{"formula": "amorphous InGaZnO4", "case": "O atom (bonded to 2 In and 1 Ga; 3.57 Å from the defect) at an O vacancy (charge 0; the missing O was bonded to 2 In and 1 Ga; nearest metals Ga at 1.7 Å, In at 1.9 Å, In at 2.7 Å, In at 3.5 Å and In at 3.6 Å)", "xc": "r²SCAN", "remark": "such values missed their lab check; a learned potential made the glass", "oxygen-17 quadrupolar coupling C_Q [MHz]": 5.36, "EFG tensor asymmetry": 0.28}